Computed values

Hf3CoSi3 in C2/m, Sb substituting for Si (next to 3 Co, 5 Hf and 1 Si), 16.7% Sb | HSE06 (remark: doubtful: the average over energy may be far from the value at the Fermi level itself, and can even change the other way) | DOS near EF (about ±0.4 eV) 0.325 states/eV per atom
Sc2InS4 in I41/amd | r2SCAN | DOS near EF (about ±0.4 eV) 0.396 states/eV per atom
Zr4AlC3 in P63/mmc | LDA | DOS near EF (about ±0.4 eV) 0.271 states/eV per atom
B2 IrAl in Pm-3m | TM | DOS near EF (about ±0.4 eV) 0.344 states/eV per atom
Ni2Cu13 in P-1, neutral Cu antisite on the Ni site (CuNi), 30-atom simulation cell | r2SCAN | DOS near EF (about ±0.4 eV) 0.363 states/eV per atom
Sc6PtSn2 in P31m, Ga substituting for Sn, 1 in 12 | r2SCAN+SOC | DOS near EF (about ±0.4 eV) 1.119 states/eV per atom
BaPt2Au3 in P6/mmm | SG4 (remark: doubtful) | DOS near EF (about ±0.4 eV) 0.404 states/eV per atom
Mg2Ir2Si in P4/mbm, neutral Mg vacancy (VMg), 40-atom simulation cell | HSE06 | DOS near EF (about ±0.4 eV) 0.260 states/eV per atom